DFT results

Ge4S6TeSe, sheet; HSE (remark: doubtful: it includes the strain energy of another functional's geometry); E_f -0.14 eV per atom
monoclinic ordered NbAs0.25P0.75 (Pc), neutral phosphorus vacancy (VP) (site 2 of 3), 32-atom supercell, elemental reference states; optPBE-vdW (remark: doubtful: it includes the strain energy of another functional's geometry); E_f 4.25 eV
tetragonal GaNSc2Y (P4/mmm), neutral boron interstitial (B(i)), 30-atom supercell; HISS; DOS within ~0.4 eV of E_F 0.321 states/eV per atom
tetragonal CaMgP (I4/mmm); GGA-PBEsol; computed highest occupied to lowest unoccupied eigenvalue gap 0.000 eV
tetragonal AlInN4Sc2 (P4/mmm), neutral scandium vacancy (VSc), 32-atom supercell, elemental reference states; r2SCAN+rVV10 (remark: doubtful: it includes the strain energy of another functional's geometry); E_f 9.93 eV
SrSbO3 (C2/m); HSE; E_f -2.06 eV per atom
Ta3W3S6SbTe5 (Cm), far pair; MS1; DOS within ~0.4 eV of E_F 0.498 states/eV per atom
Ba2Ag4Sn3Ge (P-4m2), neutral Ag-on-Sn antisite (4-fold site), 30-atom cell; GGA-PBEsol; mean radial shift ⟨Δr⟩ of the defect's first neighbours (negative if inward) -0.009 angstrom; maximum atomic displacement in the host lattice 0.113 angstrom
(100) orthorhombic Ag4AuIn surface (Cmmm), 8.2 Å thin film; HSE12; work function Φ 4.28 eV
(001) orthorhombic Co5FeMn6 surface (Immm), 5.9 Å thin film; vdW-DF-C09; computed VBM–CBM gap 0.00 eV
tetragonal IrNi4 (I4/m); PET-OMat-S (machine-learned potential); E_f 0.00 eV per atom
SrMgPd2 (R-3m), (11-20) surface, 4.5 Å film; DFT-LDA; DOS within ~0.2 eV of E_F 0.560 states/eV per atom